Calculations on Ge substituting for P (next to 2 Cd and 2 Ta) in Cd2GaTaP4 (Pmm2) (1 in 16) with optB88-vdW (remark: doubtful: it includes the strain energy of another functional's geometry) yield a substitution energy E_sub of 1.80 eV.

With PBE+D3(BJ), we obtain for Fe substituting for Ga (site 1 of 3) in Ga3InTe4 (No. 156) (1 in 12) a substitution energy E_sub of 1.60 eV.

With GGA-PBE, we obtain for As substituting for S in platinum monosulfide (PtS) (No. 131) (under -0.75% of biaxial strain in the (001) plane, 1 in 16) (remark: doubtful: it includes the strain energy of another functional's geometry) a substitution energy E_sub of 1.01 eV.

Calculations on Si substituting for Al in aluminium tantalate (AlTaO4) (No. 65) (1 in 4) with r²SCAN yield a substitution energy E_sub of 1.91 eV.

With r²SCAN, we obtain for P substituting for Si (site 7 of 7) in GeSi7 (No. 6) (1 in 28) a substitution energy E_sub of 0.40 eV.

Calculations on Ga substituting for Si (site 2 of 2) in GeSi3O8 (No. 65) (1 in 6) with revPBE+D3(BJ) (remark: doubtful: it includes the strain energy of another functional's geometry) yield a substitution energy E_sub of 4.40 eV.

With GGA-PBE, we obtain for Sn substituting for Al (site 1 of 3) in aluminum oxide (Al2O3) (No. 148) (1 in 16) (remark: doubtful: it includes the strain energy of another functional's geometry) a substitution energy E_sub of 7.34 eV.

With DFT-LDA, we obtain for Bi substituting for Ti (site 2 of 2) in Ti2ZrHfN4 (No. 119) (1 in 8) (remark: doubtful: it includes the strain energy of another functional's geometry) a substitution energy E_sub of 8.07 eV.

Calculations on Fe substituting for Mo (next to 4 S and 2 Se) in Mo2S3Se (No. 2) (1 in 8) with PET-OMat-S+D3(BJ) (machine-learned potential) yield a substitution energy E_sub of 2.21 eV.

With GGA-PBEsol, we obtain for Li substituting for Zn (site 2 of 3) in 6H-zinc sulphide (1 in 18) a substitution energy E_sub of 0.52 eV.

With GGA-PBEsol, we obtain for S substituting for P in AlYPAs (No. 25) (1 in 8) a substitution energy E_sub of -1.05 eV.

Calculations on B substituting for Ga in Al3GaN4 (No. 156) (1 in 4) with revPBE (remark: doubtful: it includes the strain energy of another functional's geometry) yield a substitution energy E_sub of 0.01 eV.

With DFT-LDA, we obtain for As substituting for Sn in Si2GeSn (No. 115) (1 in 8) (remark: doubtful: it includes the strain energy of another functional's geometry) a substitution energy E_sub of 0.29 eV.

Calculations on Sn substituting for Mg in MgLi2 (No. 63) (1 in 12) with GGA-PBEsol (remark: doubtful: it includes the strain energy of another functional's geometry) yield a substitution energy E_sub of -1.49 eV.

With GGA-PBEsol, we obtain for As substituting for Ge in GeSi3 (No. 115) (1 in 8) a substitution energy E_sub of 0.39 eV.

Calculations on Nb substituting for W in tungsten(VI) oxide (WO3) (No. 129) (under -1% of biaxial strain in the (001) plane, 1 in 8) with PET-OMAD-S (machine-learned potential) yield a substitution energy E_sub of -0.07 eV.

With GGA-PBE, we obtain for Zr substituting for Ti in L12 Pd3Ti (No. 221) (1 in 8) (remark: doubtful: it includes the strain energy of another functional's geometry) a substitution energy E_sub of -0.66 eV.

Calculations on Hg substituting for In in Al3InAsSb3 (No. 160) (1 in 4) with r2SCAN+rVV10 (remark: doubtful: it includes the strain energy of another functional's geometry) yield a substitution energy E_sub of 0.79 eV.

Calculations on Zr substituting for Ge in a sheet of GeSe2 (1 in 12) with PET-OMAD-S (machine-learned potential) yield a substitution energy E_sub of -2.74 eV.

Calculations on Ta substituting for V in VRu2Fe (Fm-3m) (1 in 8) with GGA-PBEsol yield a substitution energy E_sub of -0.11 eV.

With GGA-PBE, we obtain for Sc substituting for Ti (3-fold site) in Ti8C5 (No. 166) (1 in 16) a substitution energy E_sub of 0.44 eV.

With GGA-PBEsol, we obtain for As substituting for O (next to 5 Mg and 1 Zn) in Mg4ZnO5 (C2/m) (1 in 15) a substitution energy E_sub of 9.52 eV.

With DFT-LDA, we obtain for Ir substituting for Pt in orthorhombic PtSi (Pnma) (1 in 16) (remark: doubtful: it includes the strain energy of another functional's geometry) a substitution energy E_sub of -0.36 eV.

Calculations on Ge substituting for Ti in rutile titania (1 in 8) with GGA-PBE (remark: doubtful: it includes the strain energy of another functional's geometry) yield a substitution energy E_sub of 4.74 eV.